First-principles data

Rb3CuCl5 (space group P-1, triclinic) by r2SCAN+rVV10 (remark: the magnetic order is undecided) -> net moment 0.11 μB/atom
HfFe2Be (space group I4/mmm, tetragonal) by r2SCAN meta-GGA -> net moment 0.00 μB/atom
PdPt2I6 (space group P21/c, monoclinic) by r2SCAN+rVV10 -> net moment 0.00 μB/atom
RbNa2Au2 (space group I4/mmm, tetragonal) by r2SCAN meta-GGA -> net moment 0.00 μB/atom
Cs3LuCl6 (space group R-3c) by HSE06 hybrid DFT -> net moment 0.00 μB/atom
NaPbAs (space group P63mc, hexagonal) by r2SCAN meta-GGA -> net moment 0.00 μB/atom
CuMn2F6 (space group P2) by r2SCAN+U -> net moment 0.44 μB/atom
BeCN2 (space group P-4m2, tetragonal) by r2SCAN meta-GGA -> net moment 0.00 μB/atom
Ca7Mg3O10 (space group P1) by r2SCAN+U -> net moment 0.00 μB/atom
Sb3O4Cl (space group P2/c, monoclinic) by DFT (PBE) -> net moment 0.00 μB/atom
Na3Bi3O8 (space group Pm, monoclinic) by r2SCAN+D3 -> net moment 0.00 μB/atom
Mn2MoCl7 (space group C2, monoclinic) by r2SCAN+rVV10 (remark: the magnetic order is undecided) -> net moment 0.00 μB/atom
ThCo3Zn2 (space group P6/mmm, hexagonal) by r2SCAN meta-GGA -> net moment 0.00 μB/atom
xenotime-type ScAsO4 by DFT (PBE) -> net moment 0.00 μB/atom
PbHgF4 (space group I4/mcm, tetragonal) by r2SCAN meta-GGA -> net moment 0.00 μB/atom
UPdSb (space group P63mc) by r2SCAN+rVV10 (remark: the magnetic order is undecided) -> net moment 0.00 μB/atom
NaFe5WO11 (space group P63mc) by r2SCAN+U -> net moment 0.00 μB/atom
TiO2(B) (space group C2/m) by HSE06 hybrid DFT -> net moment 0.00 μB/atom
MnZrI6 (space group P-31c, trigonal) by r2SCAN+U+rVV10 -> net moment 0.00 μB/atom
PbMg2MoO6 (space group Cmcm) by r2SCANh -> net moment 0.00 μB/atom
NaLiSO4 (space group I-4, tetragonal) by r2SCAN meta-GGA -> net moment 0.00 μB/atom
AgMnCl3 (space group R3c, rhombohedral) by r2SCAN+rVV10 -> net moment 0.00 μB/atom
Ba2Mn2SnP4 (space group P-4m2, tetragonal) by r2SCAN meta-GGA -> net moment 0.00 μB/atom
BaNiSb2O6 (space group R3, rhombohedral) by r2SCAN+U -> net moment 0.00 μB/atom